DFT results

Task: estimate the r²SCAN+rVV10 result for a single Mo adatom on Cu(111) with Zr in a quarter of its top layer (remark: this method missed its lab check on metal adatoms; the added element's arrangement is assumed).
Answer: energy of adsorption from the free atom (negative for stable adsorption) -2.904 eV

Task: estimate the optB86b-vdW on r²SCAN geometries result for the point defect Au(Si) in NiSi [Pnma] (chemical potentials bounded by the elemental phases or spontaneous vacancy formation, competing compounds not considered) (remark: not checked against measurements).
Answer: solution energy of Au under Ni-rich conditions, relative to bulk Au 0.50 eV and solution energy of Au under Si-rich conditions, relative to bulk Au 1.48 eV

Q: What does ωB97X-D3(BJ) give for the gas-phase silyl-transfer TS leading from the reactants WF6 and SiHCl3 to the products W(SiCl3)F5 and HF (via the spin-singlet route)?
A: The abs(ν_imag) is 946 cm⁻¹, the additional inter-reactant W–H bond distance is 2.01 angstrom, the Mayer bond order (MBO) of the additional W–H bond linking the reactants is 0.17 and the q_Hirshfeld (first reactant fragment) is -0.08 e.

Task: estimate the PBEsol on HSE06 geometries result for the V(Ge)-V(Ge) complex in diamond-cubic Ge (at the measured lattice, charge -3, spin 1/2, about C1 symmetry, nucleus: Ge with 3 Ge at 2.49 to 2.53 Å, 4.28 Å from the atom with the most spin) (remark: probably depends on the cell's size; sensitive to the k-mesh).
Answer: spin density integrated over the atom's Voronoi cell 0.022 electrons

Task: estimate the transition-state theory on optB88-vdW//r²SCAN+rVV10 result for the reaction Ru(dmbd)(CO)2* + H2 → Ru(dmbd)(CO)2(H2) (which leaves the surface) on a-Al2O3 substrate with 7.2 OH per nm² after the Ru(DMBD)(CO)3 precursor has reacted to give surface-bound Ru(DMBD)(CO)2 and free CO (1.11 nm² supercell, gas pressure 10 Pa) (remark: not checked against measurements; one patch of a glass that a learned potential made; the slab has a lower form).
Answer: log10 of the net rate per site in s⁻¹ at 150 °C, ignoring competing reactions -4.2, log10 of the net rate per site in s⁻¹ at 250 °C, ignoring competing reactions -2.3, log10 of the net rate per site in s⁻¹ at 350 °C, ignoring competing reactions -1.1 and log10 of the net rate per site in s⁻¹ at 450 °C, ignoring competing reactions -0.4

Q: What does r²SCAN on r²SCAN+rVV10 geometries give for an O atom (in C8H10ORu; bonded to C, and to Ru of the surface) of reacted RuCpEt(CO)2 (split into C8H10ORu (on Ru) and CO (on Ru)) on bare Ru(0001) (coverage 0.99 per nm²) (remark: other products may be lower)?
A: The O Bader charge (ground state) is -1.17 e, the O Bader charge (core-hole state, incl. hole charge) is -0.77 e and the ΔN_Bader of the adsorbate (core-hole state minus ground state, overestimates charge transfer) is 0.84.

Q: What does r2SCAN give for the Na(i)-B(Si) complex in α-quartz SiO2 (charge +1, C1 symmetry, local vibrational mode: the 2nd highest of 4) (remark: its lab check passed, but had no case like this; may lie within the host's longitudinal optical band)?
A: The mode frequency (harmonic) is 1296 cm⁻¹, the mode wavenumber in the harmonic approximation (defect B as B-10 rather than B-11) is 1325 cm⁻¹ and the ¹⁸O-labelled mode wavenumber in the harmonic approximation (label replacing one ¹⁶O at 1.36 Å from the B of the defect) is 1281 cm⁻¹.

Q: What does r2SCAN give for GaN with 50% cation-site Sc doping in the layered-hexagonal (h-BN-type) phase, layers held planar (epitaxially strained to the (0001) plane of the wurtzite phase at +3% biaxial strain, single Ga24Sc24N48 SQS) (remark: not checked against measurements)?
A: The total energy relative to the wurtzite-structure film is 72.4 meV per formula unit.

Q: What does r²SCAN-D4/SMD//B3LYP-D4 give for Si–Si bond scission in SiH2(OH)-Si(SiH3)(GeH3)2 (SiGe cluster model) by aqueous F⁻ (extra explicit waters: 3, etchant: 1 M, mechanism: associative) (remark: this method missed its lab check)?
A: The ΔG‡(25 °C, largest rise from reactants or any earlier minimum) is 48.5 kJ/mol and the per-bond log10 TST rate (rate in s⁻¹) for 1 M etchant at T = 25 °C is 4.3.

Q: What does PBEsol on r²SCAN+rVV10 geometries give for a ferroelectric o-phase (Pca21) Hf0.5Zr0.5O2 (001) layer between two grounded W (110) contacts (8 cation planes thick, ordered alloy, bcc W strained to fit the film, abrupt single-domain model, polarization counted from cubic fluorite, with Ti in place of all the outermost cations at its top interface, polarized away from the top interface) (remark: not checked against measurements)?
A: The out-of-plane electric field Ez inside the film (negative if antiparallel to P) is 0.7 MV/cm.

Task: estimate the RPBE on rescaled r²SCAN geometries result for a free-standing 1.17 nm thick (001) film of MoSi2 [I4/mmm] (9 atomic layers, both faces Si-terminated and cut 1.29 Å above the next Mo layer, with 9.7 F atoms/nm² adsorbed in an ordered layer on the top face, 300 K, current along [010]) (remark: not checked against measurements).
Answer: Sharvin conductance per unit width 5.43 G₀/nm, ballistic Landauer conductance per cross-sectional area G/A 0.356 ×10¹⁵ S/m², ballistic conductance per unit area relative to bulk 3.19, σ/σ_bulk (same constant τ) 2.31 and ballistic conductance ratio G/G_clean (same crystallographic direction) 1.50

Q: What does r²SCAN-D4//ωB97X-D3(BJ) give for the gas-phase ion-pair formation e⁻ + MoCl(OEt) → MoCl⁻ + OEt⁺ (rearranged) + e⁻ (remark: not checked against measurements; a ground state's spin is unsure)?
A: The reaction threshold energy from thermochemistry at 0 K is 8.72 eV.

Task: estimate the rev-vdW-DF2//r²SCAN+rVV10 result for the reaction OH(surface) + HBr(g) → Br(surface) + H2O(g) on restructured hydroxylated hexagonal La2O3(0001) carrying OH, following ligand exchange of 2.5 OH nm⁻² for Br (1.20 nm² supercell) (remark: not checked against measurements; a rebuilt layer, which a real surface needn't reach).
Answer: mean differential reaction energy over the range from zero to this coverage -1.13 eV and average reaction energy from 0.8 per nm² to this coverage -0.95 eV

Q: What does scalar-relativistic ωB97M-V give for an isolated pair of neutral Ru and Pb atoms (lowest electronic state found, spin-unrestricted) (remark: unlike r2SCAN's)?
A: The number of unpaired electrons (nα − nβ) at r = 0.5 Å is 2 and the number of unpaired electrons (nα − nβ) at r = 1 Å is 0.00.

Task: estimate the scalar-relativistic r²SCAN result for an isolated pair of neutral Ne and Al atoms (lowest electronic state found, the interaction energy over the bare nuclei's repulsion) (remark: not checked against measurements; the basis may hold a barely bound electron too tightly).
Answer: ratio of the interatomic potential to the unscreened nuclear Coulomb repulsion at 0.125 Å 0.459

Task: estimate the r²SCAN + Boltzmann transport with a constant mean free path result for Pb3Ba [R-3m] (r2SCAN-optimized geometry) (remark: not checked against measurements).
Answer: transverse orbital magnetoresistance Δρ/ρ at Bλ = 100 T nm (averaged over three axes) 7.2 %, transverse orbital magnetoresistance Δρ/ρ at Bλ = 1000 T nm (averaged over three axes) 130 %, orbital Δρ/ρ (B ∥ I, three-axis average, Bℓ = 100 T nm) 3.8 % and orbital Δρ/ρ (B ∥ I, three-axis average, Bℓ = 1000 T nm) 47 %

Q: What does RPBE-D3//r²SCAN+rVV10 give for Si(OEt)4 adsorbed on β-Si3N4(0001) with 6.0 F and 6.0 NH per nm² (undissociated, 0.67 molecules/nm²) (remark: not checked against measurements)?
A: The adsorbate binding energy Eb (more negative = stronger binding) is -0.73 eV.

Task: estimate the ωB97M-V/SMD//B3LYP-D4 result for the transition state in the aqueous cleavage of the Si-Si bond of SiH2(SiH3)-SiH3 (a cluster model of silicon) by water (helped by H3PO4) (3 further explicit waters, etchant at 1 mol/L, direct path with no adduct; at this point: Si-O forms, Si-Si breaks and 3 H transfers).
Answer: Wiberg bond index of the Si–Si bond to the leaving group 0.39, IAO charge on the central Si atom 0.67 e, intrinsic atomic orbital (IAO) charge of the departing silicon -0.12 e and WBI of the forming Si–O bond 0.53

Q: What does r²SCAN + Landauer transport give for Ti on the Al site at the (112)[1-10] symmetric tilt grain boundary of θ-CuAl2 (solute concentration per unit boundary area: 1.21 nm⁻²) (remark: this method missed its lab check on pure metals' clean boundaries; may include another fault beside the boundary; a lower structure may exist; may not be converged)?
A: The solute-induced increase in specific grain boundary resistance is 0.234 fΩ m², the RA product is 0.822 fΩ m², the average probability of electron reflection is 45.0 % and the conductance per area from the Landauer formula is 0.5472 ×10¹⁵ S/m².

Q: What does HSEsol give for the F(O)-Al(Sn) complex in cassiterite (SnO2) (lowest formation energy configuration for each q) (remark: not checked against measurements)?
A: The lowest principal elastic dipole moment at charge 0 (positive sign: defect expands the lattice) is -16.0 eV, the median of the three elastic dipole tensor eigenvalues for the defect with charge 0 (positive when the crystal tends to expand) is -13.1 eV and the maximum eigenvalue of the elastic dipole tensor Pij for q = 0 (positive = expansive) is -0.8 eV.

Q: What does PBEsol give for zirconium-alloyed rutile TiO2 containing 1 Zr in place of Ti per 8 formula units ((101) thin film with in-plane lattice fixed to that of IrO2, P-1 structure, axes as in undistorted rutile) (remark: the same calculation in r2SCAN+rVV10 missed its lab check; for one orientation of the dopants; r2SCAN+rVV10 missed a lab check of how strain shifts anatase's soft mode; undoped rutile TiO2 comes out much too soft)?
A: The soft-mode wavenumber along a is 48 cm⁻¹, the soft-mode frequency along the b axis is 48 cm⁻¹, the soft-mode frequency along the c axis is 48 cm⁻¹, the soft-mode fraction of the ionic dielectric constant along a is 0.42, the soft-mode fraction of the ionic dielectric constant along b is 0.29 and the proportion of the ionic dielectric response along c arising from the soft phonon is 0.39.

Q: What does PBEsol (partly with r²SCAN force constants) + T-matrix and Boltzmann transport give for Be on Mg's site in MgO [Fm-3m] (neutral, Be relaxed off the site, 1e20 defects/cm³) (remark: the same calculation in r2SCAN missed its lab check)?
A: The κL reduction at 300 K is 20 % and the extra thermal resistivity at T = 300 K is 4.6 m K/kW.

Q: What does a mean-field microkinetic model on r²SCAN+rVV10//rev-vdW-DF2 (worse than guessing on published processes) give for thermal ALD of NiAl on Al/Ni-terminated NiAl(110) from Ni(CH2CHCH2)Cp, then AlCl3, then H2 (doses: 10 Pa for 2 s then 100 Pa for 10 s then 100 Pa for 10 s, with 5 s purges) (remark: this model missed its lab check; the model has no sink for the precursor's carbon, so any that stays limits growth; self-limited growth, with solid C favoured)?
A: The net growth per cycle (GPC) of Al at 300 °C is 0.57 atoms/nm² and the net growth per cycle (GPC) of Ni at 300 °C is 0.65 atoms/nm².

Task: estimate the transition-state theory on optB88-vdW//r²SCAN+rVV10 (no better than guessing on published processes) result for the initial uptake of bis(2,4-dimethylpentadienyl)ruthenium with no inhibitor on bare cubic TaN(100), distorted versus amorphous SiO2 with 4.1 OH per nm² (precursor pressure of 10 Pa) (remark: r2SCAN+rVV10 missed its lab check on sticking probabilities; first steps on ideal surfaces, not a film's selectivity; one patch of a glass that a learned potential made; the slab has a lower form; this approach missed its lab check on selectivity; uptake on SiO2 is rough; uptake on TaN(100) may be too high).
Answer: lg of the uptake rate on TaN(100) relative to that on SiO2, at 250 °C 4.6 and lg of the uptake rate on TaN(100) relative to that on SiO2, at 350 °C 4.3

Q: What does r²SCAN-D4/SMD//B3LYP-D4 give for the aqueous cleavage of the Si-N bond of Si(NH2)2F-NH2 (a cluster model of silicon nitride) by F⁻ (3 further explicit waters, etchant at 1 mol/L, associative path) (remark: this method missed its lab check)?
A: The G_rel of the 3rd TS (Si-F bond-forming step, T = 25 °C, zero at separated reactants) is 65.9 kJ/mol, the G(INT4, adduct) − G(separated reactants) at 25 °C is 23.8 kJ/mol, the free energy of the Si–N bond-breaking transition state TS4 relative to the isolated reactants at 25 °C is 30.7 kJ/mol and the ΔG(separated reactants → product complex) at 25 °C is -35.0 kJ/mol.

Task: estimate the r²SCAN (VASP) result for Tl_Si at the ESF on the (111) plane in Si [Fd-3m] (q = -1) (remark: not checked against measurements).
Answer: segregation energy at the site closest to the fault plane (negative = bound) -0.023 eV and ΔE_seg (most favorable site near the fault, negative = segregation favored) -0.089 eV

Q: What does r²SCAN molecular dynamics give for the recoil ejection of TiO from the surface of initially bare TiN(100), then modified (N replaced by 2 O: 1.4 per nm²) (kick along the outward normal to the group TiO as a whole, which has 4 Ti-N and 1 Ti-O bonds to the surface and whose Ti lies 1.65 Å below the highest atom, 0.71 nm² cell at 0 K) (remark: not checked against measurements)?
A: The estimated asymptotic outward kinetic energy of TiO for an initial recoil energy of 7.51 eV is 0.03 eV, the estimated asymptotic outward kinetic energy of TiO for an initial recoil energy of 7.923 eV is 0.39 eV and the estimated asymptotic outward kinetic energy of TiO for an initial recoil energy of 10.59 eV is 3.02 eV.

Task: estimate the r²SCAN on r²SCAN+rVV10 geometries result for a C atom (in CH3Ga; bonded to 3 H and Ga) of reacted GaMe3 (split into CH3Ga (on Co) and 2 × CH3 (on Co)) on bare Co(0001) (coverage 1.19 per nm²) (remark: other products may be lower; the hole is probably overscreened in this small cell).
Answer: C Bader charge (core-hole state, incl. hole charge) -1.18 e and ΔN_Bader of the adsorbate (core-hole state minus ground state, overestimates charge transfer) 0.89

Task: estimate the PBEsol result for wurtzite Al0.75Sc0.25N with Ga on 50% of the cation sites (stress-free, one quasi-random Ga24Sc12Al12N48 cell, uniform polarization reversal through the layered hexagonal structure) (remark: not checked against measurements).
Answer: ΔEsw (switching barrier) 208.1 meV per formula unit and reaction energy of polarization switching, E_final − E_initial, without dopant rearrangement 2.9 meV per formula unit

Task: estimate the PBE0-D3(BJ) on r²SCAN+rVV10 geometries result for the reaction Si-CH3 + HBr → Si-Br + CH4 of one molecule with one Si-CH3 bond in Si27C18O45H54 model of organosilicate glass (SiCOH) with a methyl-to-silicon ratio of 2:3 (min. found across such bonds) (remark: the same calculation in r2SCAN+rVV10 missed its lab check on reaction energies; the glass is a bond-switching model).
Answer: energy of reaction (referenced to the free gas and pristine glass, with the byproduct desorbed to the gas phase, negative when favorable) -1.09 eV

Task: estimate the PBEsol (partly with r²SCAN force constants) + T-matrix and Boltzmann transport result for the point defect Fe(Ge) in zinc-blende GeSi (ordered host, 1×10²⁰ defects per cm³ in charge state 0) (remark: the same calculation in r2SCAN missed its lab check; from a small supercell, whose images affect the defect strongly; the real, disordered material conducts heat much less well).
Answer: κL reduction at 300 K 38 % and extra thermal resistivity at T = 300 K 5.5 m K/kW

Q: What does r2SCAN give for a Ga atom (neighbours O at 1.87, 1.88 and 1.91 Å; H at 1.52 Å; nearest metal Ga at 3.01 Å; 1.52 Å from the defect) at interstitial H (charge -1; as H on metal; nearest metals Ga at 1.5 Å, Zn at 2.2 Å, Zn at 2.3 Å, Zn at 2.9 Å and Zn at 3.4 Å) in amorphous Ga-Zn-O with Ga:Zn = 1:2 (remark: such values missed their lab check; a learned potential made the glass; usually not the lowest form at this charge)?
A: The ⁷¹Ga quadrupole coupling constant (C_Q) is -28.9 MHz and the quadrupolar asymmetry parameter ηQ is 0.51.